Simulation summary

A Zn atom (bonded to 4 O; 3.83 Å from the defect) at interstitial H (charge +1; as a hydroxyl; nearest metals Ga at 2.4 Å, Zn at 2.5 Å, Zn at 2.6 Å, Ga at 2.8 Å and Ga at 3.1 Å) in a-Ga-Zn-O (cation ratio Ga:Zn = 2:1) was studied in r²SCAN (remark: such values missed their lab check; a learned potential made the glass), where its C_Q (e²qQ/h) of ⁶⁷Zn equals -14.7 MHz and its EFG asymmetry parameter η equals 0.67. Sc on Si's site at the C core of the basal 90° Shockley partial in SiC [P63mc] (4H polytype, Burgers vector 1/3⟨1-100⟩, line along ⟨11-20⟩, glide plane (0001), core structure: glide set, with the single-period reconstruction, one defect per 12.3 Å of line) was studied in HSE06 on r²SCAN geometries (remark: the same calculation in r2SCAN missed its lab check in Si), where its Eb to the dislocation (q = -1, Eb > 0 attractive) equals 1.16 eV and its Eb to the dislocation (q = 0, Eb > 0 attractive) equals 2.08 eV. Within B3LYP-D4/C-PCM with 12 explicit outer waters, aqueous-phase [Cu(H3SiO4)2]− (linear, singlet, ligand bound by 2 O, protonated at O ×6; ligand, in any protonation state: silicate) is found to have a dav(Cu–O_ligand) of 1.875 Å, a total number of HBs donated to the outer solvating waters of 4 and a number of H-bonds accepted from outer-shell waters of 7. Within rev-vdW-DF2, the band of the O-H stretch of hydrogen-bonded OH bonded to Si (one mode per cell) at the reacting site before the step Zr-O-H* + Hf(NMe2)4 → Zr-O-Hf(NMe2)3* + HNMe2 (earlier: ZrCl4 binds at O-H and loses Cl as HCl, then H2O replaces the grafted group's Cl with OH, releasing HCl (three times)) on OH-terminated α-cristobalite SiO2(101) with 4.9 single Si-OH groups per nm² (1.6 nm² cell) (remark: not checked against measurements) is found to have an infrared intensity I⊥ (per cell, field perpendicular to the surface plane) of 240 km/mol. An O atom (bonded to 1 Ga and 3 Zn; 3.22 Å from the defect) at an O vacancy holding one H (charge +1; as H on metal; the missing O was bonded to 4 Zn; nearest metals Zn at 1.9 Å, Zn at 2.0 Å, Zn at 2.0 Å, Zn at 2.4 Å and Zn at 3.1 Å) in a-Ga-Zn-O (cation ratio Ga:Zn = 1:5) was studied in LAK on r²SCAN geometries (remark: such values missed their lab check; a learned potential made the glass), where its NQCC C_Q for ¹⁷O equals 3.00 MHz. An O atom (neighbours Ga at 1.87 Å (which has 4 O), Ga at 1.95 Å (4 O), Zn at 2.07 Å (4 O), Zn at 2.16 Å (4 O); 2.89 Å from the defect) at an O vacancy (charge +2; the missing O was bonded to 3 Zn; nearest metals Zn at 2.1 Å, Zn at 2.7 Å, Zn at 2.7 Å, Ga at 3.2 Å and Zn at 3.3 Å) in a-Ga-Zn-O (cation ratio Ga:Zn = 1:2) (1 eV broadening, energy scale calibrated to ZnO's measured peak) was studied in r²SCAN with a full core hole (remark: such values missed their lab check; a learned potential made the glass; includes a lasting rearrangement of the glass), where its X-ray absorption onset E_onset at the O K edge (0.25 Mb criterion) equals 532.66 eV, its intensity-weighted mean energy of the O K-edge absorption (528–548 eV) equals 538.77 eV, its O K-edge XANES peak energy (peak 1 of 3) equals 534.8 eV, its hν at the 2nd of 3 O K-edge absorption maxima equals 539.3 eV and its O K-edge absorption peak energy (3rd of 3 peaks) equals 546.7 eV. Vacancy-assisted diffusion of substitutional Mo on Pt sites in Pt (path: the lowest for long-range travel) was studied in RPBE (remark: an unconfirmed saddle; the same calculation in PBEsol missed its lab check), where its lowest principal component of the activation elastic dipole tensor, transition state minus the orientation average of the ground state (positive if the crystal expands) equals 1.4 eV, its middle principal value of the elastic dipole difference between the transition state and the orientational average of the ground state, positive for expansion equals 4.2 eV and its largest eigenvalue of ΔPij = Pij(saddle) − ⟨Pij(ground state)⟩ averaged over orientations (positive for lattice expansion) equals 11.8 eV. MoCl4 adsorbed on Mo(321) with an B precoverage of 16.2 nm⁻² (1.11 nm² cell) was studied in rev-vdW-DF2 (remark: a pose with a barely broken bond is lower; an adsorbed state may be short-lived; it may split as it lands; the search may have missed a lower arrangement of the layer), where its shortest Mo-B distance (adsorbate Mo, surface B) equals 2.14 Å, its shortest Mo-Mo bond length at the adsorbate/surface interface equals 2.65 Å, its shortest Cl-Mo distance (adsorbate Cl, surface Mo) equals 2.42 Å, its shortest Cl-B distance (adsorbate Cl, surface B) equals 1.91 Å and its d_max(Mo-Cl) within the adsorbate equals 2.47 Å. the surface reaction CH3NH_ads → CH2NH_ads + H_ads on tetragonal MoSi2(110) terminated by both Mo and Si atoms was studied in r²SCAN+rVV10//rev-vdW-DF2 (remark: not checked against measurements), where its reaction energy at infinite separation of the adsorbed species equals -0.11 eV. Si-H bond cleavage in Si(SiH3)3-H (Si cluster model) by aqueous F⁻ (no further explicit waters, etchant at 1 mol/L, associative path) was studied in LC-ωPBE-D3(BJ)/SMD//B3LYP-D4 (remark: this method missed its lab check; rough, as its top isn't a saddle; with so few waters the barrier may be far off), where its Gibbs free energy barrier at 25 °C (largest rise from the reactants or any preceding minimum) equals 94.2 kJ/mol and its log₁₀(k_TST/s⁻¹) per bond (25 °C, [etchant] = 1 M) equals -3.7. Within r²SCAN+rVV10//rev-vdW-DF2, the reaction Ir(acac)(CO)2* → Ir(CH3C(O)CC(CH3)O)(CO)2* + H* on Ir(111) precovered with 5.0 C2H5 per nm² (1.61 nm² cell, acac: acetylacetonate) (remark: the same calculation in rev-vdW-DF2 missed its lab check on clean surfaces' barriers; the barrier may be too low, as DFT didn't follow the whole path; DFT didn't follow the whole path) is found to have a forward activation barrier from the adsorbed reactant of 2.09 eV and an Ea,app (from the gas-phase reactant) of 0.05 eV. Within r²SCAN on r²SCAN+rVV10 geometries, the reaction P-O + H2S → P-SH + H-O of one molecule with one P-O bond in P-doped silica glass (PSG, atomic P/Si = 1/8, Si32P4O74 supercell) (at one 1.55 Å bond picked as typical, with the attacked P bonded to 4 O, and the leaving O to 1 P and 1 Si at an angle of 152° to the bond) (remark: the same calculation in r2SCAN+rVV10 missed its lab check on reaction energies; the glass is a bond-switching model) is found to have an energy of reaction from the separated gas molecule and glass, negative when energetically favored of 1.08 eV.